Simulation summary

Q: What does r2SCAN give for the H-H pair (H_i–H_i) in bixbyite yttrium oxide (charge 0) (remark: such values missed their lab check, which had only other elements)?
A: The initial-state chemical shift of the yttrium 3d binding energy for one atom 4.3 Å from the centre of the defect, referenced to the perfect lattice is 0.37 eV.